orthorhombic titanium monosilicide (001) covered by hexagonal tungsten mononitride (0001) | r²SCAN+rVV10 | ideal work of separation 5.20 J/m^2 | shortest distance across the interface 2.47 Å | Φ(WN) − Φ(TiSi) 1.39 eV
cubic indium phosphide (111)A covered by rhombohedral gallium oxide (0001), coincidence cell 2 | r²SCAN+rVV10 | ideal work of separation 1.62 J/m^2 | shortest distance across the interface 1.58 Å | potential step due to the interface dipole -2.28 eV
cubic potassium zinc fluoride (110) covered by rhombohedral bismuth(0001) | r²SCAN+rVV10 (remark: this method failed a lab check: work of separation) | ideal work of separation 0.268 J/m^2
cubic silicon(100) covered by orthorhombic silicon diselenide (110) | r²SCAN+rVV10 | ideal work of separation 0.353 J/m^2 | shortest distance across the interface 2.55 Å | potential step due to the interface dipole -0.924 eV